* Ag2Sn3Se4 [C2/m]: r²SCAN+rVV10 electron effective mass at 6° from the c axis 0.75 m_0, electron effective mass perpendicular to that direction 0.17 m_0